- Hf0.5Zr0.5O2 (polar orthorhombic Pca2₁) doped with Sc on 12.5% of the cation sublattice and charge-balanced by vacancies on 3.12% of O sites, (111) film at +2% biaxial strain, one quasi-random Hf14Zr14Sc4O62 cell, uniform polarization reversal with the polar and spacer layers swapping roles: r2SCAN+rVV10 (remark: this method missed its lab check; the polar phase is strongly distorted; real films switch at far lower fields) intrinsic coercive field from the maximum slope of the switching path, forward 4.4 MV/cm, backward-switching intrinsic E_c, from the steepest gradient of the energy–polarization path 3.8 MV/cm
- wurtzite AlN with Be on 8.33% of the cation sites and Ti on 8.33% of the cation sites, stress-free, one quasi-random Al40Be4Ti4N48 cell, uniform polarization reversal through the layered hexagonal structure: r2SCAN+rVV10 (remark: this method missed its lab check; real films switch at far lower fields) intrinsic coercive field from the maximum slope of the switching path, forward 21.2 MV/cm, backward-switching intrinsic E_c, from the steepest gradient of the energy–polarization path 21.1 MV/cm